DFT results

| Compound | Space group | System | Functional | Remark | Result |
|---|---|---|---|---|---|
| monoclinic ZrO2 | P21/c | Ir on Zr's site, net spin 0 μB at charge -1 and 1 μB at charge -2 | DD-r2SCAN | a lower electronic state was found; one charge is never the lowest (negative U); one vibration describes it poorly; the carrier changes its orbital on the way; the host also self-traps holes; from an extrapolated curve; such barriers missed their lab check, and real ones can be far lower | ΔE_b for hole capture, q = -2 (classical, from potential energy curves along the configuration coordinate) 0.77 eV; hole capture barrier from Marcus theory (initial charge state -2) 0.51 eV |
| monoclinic HfO2 | P21/c | Si on Hf's site next to a vacancy of O, on the O site with 3 Hf neighbours at a mean 2.08 Å, net spin 1 μB at charge +1 and 0 μB at charge 0, in a metastable form at charge 0 | DD-r2SCAN | one charge is never the lowest (negative U); the host also self-traps holes; such barriers missed their lab check, and real ones can be far lower | ΔE_b for hole capture, q = 0 (classical, from potential energy curves along the configuration coordinate) 2.28 eV |
| beta-Ga2O3 | - | P_{O} center, oxygen site having 4 gallium neighbours, mean distance 2.01 Å, excess of spin-up over spin-down worth 0 μB at charge +5 and 1 μB at charge +4 | HISS | it has rearranged away from the named sites; the same atoms are lower as another defect; one charge is never the lowest (negative U); an unsure charge correction; the host also self-traps holes; such barriers missed their lab check, and real ones can be far lower | ΔE_b for hole capture, q = +4 (classical, from potential energy curves along the configuration coordinate) 0.24 eV |
| ordered Hf0.5Zr0.5O2 | Pc | N_{O} center, on the O sublattice with 2 Hf and 2 Zr neighbours, average bond length 2.19 Å, total magnetization 1 μB for q = +6 and 0 μB for q = +5 | HISS | it has rearranged away from the named sites; one charge is never the lowest (negative U); an unsure charge correction; a lower structure may be missing; the host also self-traps holes; such barriers missed their lab check, and real ones can be far lower | ΔE_b for hole capture, q = +5 (classical, from potential energy curves along the configuration coordinate) 0.13 eV |
| diamond cubic Si | Fd-3m | Zn_{Si}–Sb_{Si} complex, total magnetization (μB): 1 for q = 0, 0 for q = -1 | HSE06 | the carrier changes its orbital on the way; from an extrapolated curve; such barriers missed their lab check, and real ones can be far lower | classical barrier for electron capture at charge state 0 (configuration-coordinate diagram) 0.71 eV |
| 4H-SiC | P63mc | O_{i}–H_{i} complex, net magnetization 1 μB (q = 0), 0 μB (q = -1), metastable geometry for q = 0 | HSE06 | one charge is never the lowest (negative U); from an extrapolated curve; such barriers missed their lab check, and real ones can be far lower | ΔE_b for hole capture, q = -1 (classical, from potential energy curves along the configuration coordinate) 0.03 eV |
| bixbyite In2O3 | - | V_{O}–N_{O} complex, net magnetization 0 μB (q = +3), 1 μB (q = +2), metastable geometry for q = +2 | HISS | one charge is never the lowest (negative U); the pair isn't bound at some charges; from an extrapolated curve; such barriers missed their lab check, and real ones can be far lower | classical barrier for electron capture at charge state +3 (configuration-coordinate diagram) 0.01 eV; E_b (Marcus), electron capture, q = +3 0.02 eV |